DFT results

[WF5(OH)]⁻(aq), octahedral, doublet by B3LYP-D4/C-PCM with no outer waters → minimum bond length r_min(W–F) 1.889 Å, maximum bond length r_max(W–F) 1.978 Å, W–OH distance 1.923 Å